| crystal | space group | case | theory | remark | result | measured |
|---|---|---|---|---|---|---|
| Ag2CsKO4 | C2, no. 5 | - | HISS+SOC | doubtful | hole conductivity effective mass (directional harmonic mean) 2.442 m₀ | - |
| Cu5Os | Cmmm, no. 65 | - | PBEsol | - | θ_D^el 335.3 K | - |
| Ba2NbO6Zr | Fm-3m, no. 225 | - | SevenNet-0 (machine-learned potential) | - | compression modulus 149 GPa | - |
| CaZn3SeTe3 | R3m | at 2 GPa | r2SCAN+D4 | - | average high-frequency dielectric constant 6.539; direction-averaged n(0) 2.557 | - |
| diiron silicide | P-3m1, no. 164 | +0.5% biaxial strain in the (0001) plane | TM | - | net magnetization 0.67 μB per atom | - |
| zinc(II) oxide | - | +4.5% shear strain between [0001] and [1-100] | SCAN+rVV10 | - | calculated smallest direct gap 1.114 eV | unstrained ZnO (wurtzite, P63mc): band gap = 3.37 eV (bulk) |
| GaIr2Zn | Fm-3m, no. 225 | - | HSEsol | - | average DOS within approximately ±0.2 eV of the Fermi level 0.177 states/eV per atom; average v_F 12.87 10⁵ m/s | - |
| CoGeV | P6_3/mmc, no. 194 | -1.6% biaxial strain in the (0001) plane | PET-OMAD-S (machine-learned potential) | - | min. optical phonon freq. at Γ (imag. as negative) 87.01 cm^-1 | - |
| Ba2CdGa2O6 | C2/m, no. 12 | - | r2SCAN | - | mean distance d_avg of the 3 nearest atoms from the Ga site 1.774 Å | - |
| AlS | P63/mmc | at 3 GPa | optPBE-vdW | without LO-TO splitting | highest optical phonon frequency at Γ 505 cm^-1 | - |
| Al3Cu2HfNiTi2 | Amm2, no. 38 | - | MACE-MPA-0 (machine-learned potential) | - | min. optical phonon freq. at Γ (imag. as negative) 101.3 cm^-1 | - |
| Sn4MgSe2Te3 | R3m | - | MACE-MPA-0 (machine-learned potential) | without LO-TO splitting | highest optical phonon frequency at Γ 189 cm^-1 | - |
| HfN2W2 | Immm, no. 71 | - | PBEsol | without LO-TO splitting | highest optical phonon frequency at Γ 581 cm^-1 | - |
| CaN4RuSr3 | P1, no. 1 | - | r2SCAN | - | highest zone-center phonon frequency of the computed cell 677.6 cm^-1 | - |
| Al2As5Ga4P | Pmm2, no. 25 | - | HSE06 | - | highest zone-center phonon frequency of the computed cell 414.9 cm^-1 | - |
| BaMnO6W | P312, no. 149 | +1% uniaxial strain along [11-20] | r2SCAN | - | mean atomic volume 14.5 Å³ per atom | - |